With LAK on r2SCAN geometries, we obtain for an In atom (bonded to 6 O; 3.64 Å from the defect) at interstitial H (charge -1; as H on metal; nearest metals Zn at 1.7 Å, In at 1.9 Å, Zn at 3.0 Å, Ga at 3.3 Å and Ga at 3.5 Å) in a-InGaZnO4 at a low density of 5.53 g/cm³ (remark: such values missed their lab check, which had only other elements; a learned potential made the glass; usually not the lowest form at this charge) a quadrupole coupling C_Q of ¹¹⁵In of 240 MHz. With HSE06 on r2SCAN geometries, we obtain for an In atom (bonded to 5 O; 3.61 Å from the defect) at an O vacancy (charge +2; the missing O was bonded to 1 In, 1 Ga and 1 Zn; nearest metals Zn at 2.2 Å, In at 2.2 Å, Ga at 2.3 Å, Zn at 3.3 Å and In at 3.4 Å) in amorphous oxide with a metal composition of In:Ga:Zn = 4:2:3 (remark: such values missed their lab check, which had only other elements; a learned potential made the glass) a quadrupole coupling C_Q of ¹¹⁵In of 175 MHz. Calculations on an In atom (bonded to 5 O at 2.08 to 2.16 Å) in amorphous oxide with a metal composition of In:Ga:Zn = 10:1:1 (defect-free, melt-quenched sample 3) with HSE06 on r2SCAN geometries (remark: such values missed their lab check, which had only other elements; a learned potential made the glass) yield a quadrupole coupling C_Q of ¹¹⁵In of 200 MHz. Calculations on an In atom (bonded to 6 O at 2.14 to 2.29 Å) in amorphous oxide with a metal composition of In:Ga:Zn = 3:1:2 (defect-free, melt-quenched sample 6) with LAK on r2SCAN geometries (remark: such values missed their lab check, which had only other elements; a learned potential made the glass) yield a quadrupole coupling C_Q of ¹¹⁵In of 184 MHz.